Simulation summary

r2SCAN run on Sr5Ti4CrO15 in Cmmm finished: largest atomic spin magnetic moment = 2.080 Bohr magnetons
PBE run on HfWO4 in P21 finished: ΔH_f = -2.5 eV atom⁻¹
PBE run on Li2FeTe2 in P-4m2 (remark: not the ground state) finished: magnetic moment = 0.8 μB per atom
r2SCAN run on ScYO3 in R-3c finished: ΔH_f = -3.6 eV atom⁻¹
revPBE run on NiFe in P-6m2 finished: mean density of states in a window of roughly ±0.2 eV centred on E_F = 0.800 states/eV per atom, mean magnitude of the group velocity on the Fermi surface = 3.554 10⁵ m/s, degree of spin polarisation around E_F = -55.73 %, largest atomic spin magnetic moment = 2.459 Bohr magnetons [observed: Fe0.5Ni0.5 (alloy, Fm-3m): ordered moment = 2.54 μB (single crystal, for Fe, 300 K, disordered, neutron scattering)]
PET-OMat-S (machine-learned potential) run on LiLu4InS8 in F-43m (remark: without LO-TO splitting) finished: maximum zone-center phonon frequency (no LO-TO splitting) = 325 cm^-1
r2SCAN run on RbAuSe in Cmcm, under biaxial strain of +1.5% in the (001) plane finished: theoretical E_gap = 2.1 eV
PBE run on ferroelectric LiTaO3 in R3c, +3.6% biaxial strain in the (0001) plane, other dimensions held finished: energy difference ΔE with respect to the unstrained lattice = 19.33 meV atom⁻¹, half-trace of the in-plane stress tensor (compression negative) = 7.335 GPa
LDA run on rock-salt TiN, under biaxial strain of +1.5% in the (001) plane finished: theoretical E_gap = 0.0 eV [observed: unstrained TiN (rock-salt (B1), Fm-3m): band gap = 0 eV (a metal, no gap)]
PBEsol run on TiTaGe2Si2 in F222 finished: volume per atom = 15 A^3/atom
LDA run on GeSnS4 in I-4 (remark: doubtful: it relaxed to a cell whose proportions differ from the given one's by over 8%) finished: ΔH_f = -0.4 eV atom⁻¹
GFN1-xTB (tight binding) run on W3MoSe8 in Pmm2 finished: theoretical E_gap = 1.2 eV